Calculated properties

Task: estimate the HISS result for the (010) surface of Ba2CaF6 (space group Immm) (5.9 Å film).
Answer: calculated band gap 8.36 eV

Q: What does r2SCAN+D3(BJ) give for the (001) surface plane of Nb<sub>2</sub>O<sub>6</sub>Ta (space group P4<sub>2</sub>/mnm, no. 136) (4.4 Å film)?
A: The surface energy σ is 1.81 J/m².

Task: estimate the r²SCAN result for FeIr<sub>9</sub>Rh<sub>2</sub> (space group P4/mmm, no. 123).
Answer: electronic density of states near the Fermi level (within about 0.4 eV) 0.995 states/eV per atom, DOS spin polarization near E<sub>F</sub> 9.15 % and maximum local spin moment 3.261 Bohr magnetons

Task: estimate the rVV10 result for the (100) surface plane of BrI<sub>2</sub>Na<sub>3</sub> (space group Immm, no. 71) (11.0 Å film).
Answer: electron affinity 2.76 eV